Calculated properties

p(2×2)-O/Ir(111) (0.25 ML, fcc hollow), Cl atom (in Cl4Mo; bonded to Mo, and to Ir of the surface; Cl-Mo 2.50 Å, Cl-surface Ir 2.40 Å; one of 2 alike) of reacted MoCl5 (split into Cl4Mo (on Ir and O) and Cl (on Ir)), coverage 0.98 × 10¹⁴ cm⁻²
functional: PBEsol ΔSCF on r²SCAN+rVV10 geometries
remark: its lab check passed, but had no case like this; other products may be lower
binding energy of the Cl 2p3/2 photoemission line (zero at the Fermi level, calibrated using one measured line): 198.24 eV

bare w-ZnO(10$\bar{1}$0), Cl atom (bonded to 2 Zn of the surface) of the adsorbed product of the step SiCl3* → SiCl2* + Cl* (earlier: Si2Cl6 dissociates at its bond to SiCl3; SiCl3 = trichlorosilyl), coverage 0.75 × 10¹⁴ cm⁻²
functional: PBEsol ΔSCF on r²SCAN+rVV10 geometries
remark: its lab check passed, but had no case like this; the product may have lower forms
BE(Cl 2p3/2) relative to E$_{vac}$ of the surface prior to adsorption (single-line experimental calibration): 203.47 eV

clean (111) surface of copper, Cl atom (bonded to In, and to Cu of the surface; one of 3 alike) of intact adsorbed InCl3, coverage 1.14 × 10¹⁴ cm⁻²
functional: RPBE ΔSCF on r²SCAN+rVV10 geometries
remark: its lab check passed, but had no case like this; at best metastable, as a reacted form is lower
binding energy of the Cl 2p3/2 photoemission line (zero at the Fermi level, calibrated using one measured line): 197.87 eV

bare θ-TaN(0001), ending in Ta, Cl atom (in Cl2Mo; bonded to Mo) of reacted MoCl5 (split into Cl2Mo (on Ta) and 3 × Cl (on Ta)), coverage 1.12 per nm²
functional: RPBE ΔSCF on r²SCAN+rVV10 geometries
remark: its lab check passed, but had no case like this; the surface is metastable, as it has a lower form; other products may be lower
binding energy of the Cl 2p3/2 photoemission line (zero at the Fermi level, calibrated using one measured line): 197.96 eV

monoclinic HfO$_{2}$($\bar{1}$11) hydroxylated to 2.3 bridged and 2.3 terminal OH groups/nm², Cl atom (bonded to Hf; accepting an H bond from O) of intact adsorbed HfCp2Cl2, coverage 0.76 × 10¹⁴ cm⁻²
functional: HSE06 ΔSCF on r²SCAN+rVV10 geometries
remark: its lab check passed, but had no case like this
BE(Cl 2p3/2) relative to E$_{vac}$ of the surface prior to adsorption (single-line experimental calibration): 203.28 eV

Ru(0001) with one hcp-bound O atom per four top-layer Ru atoms (2×2 periodicity), Cl atom (bonded to Ge; one of 3 alike) of intact adsorbed GeCl4, coverage 0.99 × 10¹⁴ cm⁻²
functional: RPBE ΔSCF on r²SCAN+rVV10 geometries
remark: its lab check passed, but had no case like this; at best metastable, as a reacted form is lower
binding energy of the Cl 2p3/2 photoemission line (zero at the Fermi level, calibrated using one measured line): 199.17 eV

monoclinic ZrO$_{2}$($\bar{1}$11) hydroxylated to 4.5 bridged OH groups/nm², Cl atom (bonded to Si) of intact adsorbed SiCl4, coverage 0.75 × 10¹⁴ cm⁻²
functional: PBEsol ΔSCF on r²SCAN+rVV10 geometries
remark: its lab check passed, but had no case like this; partly dissociated, with a bond stretched by over 18%; a bond of the surface opens
BE(Cl 2p3/2) relative to E$_{vac}$ of the surface prior to adsorption (single-line experimental calibration): 203.30 eV

bare W(110), Cl atom (bonded to 3 W of the surface; one of 2 alike) of reacted SOCl2 (split into S (on W), O (on W) and 2 × Cl (on W)), coverage 0.88 per nm²
functional: r²SCAN ΔSCF on r²SCAN+rVV10 geometries
remark: its lab check passed, but had no case like this; other products may be lower
binding energy of the Cl 2p3/2 photoemission line (zero at the Fermi level, calibrated using one measured line): 199.59 eV

diamond(100)-2×1, clean, symmetric-dimer model, Cl atom (bonded to C of the surface) of reacted SiCl4 (split into Cl3Si (on C) and Cl (on C)), coverage 0.99 × 10¹⁴ cm⁻²
functional: r²SCAN ΔSCF on r²SCAN+rVV10 geometries
remark: its lab check passed, but had no case like this; other products may be lower
BE(Cl 2p3/2) relative to E$_{vac}$ of the surface prior to adsorption (single-line experimental calibration): 205.04 eV

surface-hydroxylated anatase TiO$_{2}$(001) (4.7 OH_t/nm²), Cl atom (bonded to Mo) of intact adsorbed MoO2Cl2, coverage 0.78 × 10¹⁴ cm⁻²
functional: HSE06 ΔSCF on r²SCAN+rVV10 geometries
remark: its lab check passed, but had no case like this; the real surface's full reconstruction is left out
BE(Cl 2p3/2) relative to E$_{vac}$ of the surface prior to adsorption (single-line experimental calibration): 205.10 eV

clean β-Si$_{3}$N$_{4}$(0001) slab, Cl atom (bonded to Si of the surface) of reacted SiHCl3 (split into Cl2HSi (on N and Si) and Cl (on Si)), coverage 0.67 × 10¹⁴ cm⁻²
functional: HSE06 ΔSCF on r²SCAN+rVV10 geometries
remark: its lab check passed, but had no case like this; the surface is metastable, as it has a lower form; other products may be lower
BE(Cl 2p3/2) relative to E$_{vac}$ of the surface prior to adsorption (single-line experimental calibration): 205.02 eV

clean TiN(100), Cl atom (bonded to Ti of the surface) of the adsorbed product of the step SiCl3* → SiCl2* + Cl* (earlier: Si2Cl6 dissociates at its bond to SiCl3; SiCl3 = trichlorosilyl), coverage 0.86 × 10¹⁴ cm⁻²
functional: RPBE ΔSCF on r²SCAN+rVV10 geometries
remark: its lab check passed, but had no case like this; the program warned about the relaxation's electronic state; the product may have lower forms
binding energy of the Cl 2p3/2 photoemission line (zero at the Fermi level, calibrated using one measured line): 197.88 eV